Simulation summary

We ran PBEsol ΔSCF on r2SCAN+rVV10 geometries on a surface Ta atom (bonded to 5 N, and to Si of the adsorbate; 0.6 Å below the adsorbate-free surface's top heavy atom) beside reacted SiHCl3 (split into Cl2HSi (on Ta) and Cl (on Ta)) on adsorbate-free cubic-phase TaN(100) with structural distortion (at a coverage of 0.65/nm²) (remark: its lab check passed, but had no case like this; the thin slab distorts; the surface is metastable, as it has a lower form; the slab is probably too thin, so it may be 0.4 eV off; its calibration, in a metal, may not carry over; other products may be lower) and found that its core-level Ta 4f7/2 binding energy (from the Fermi level, calibrated to one measured line) is 23.46 eV.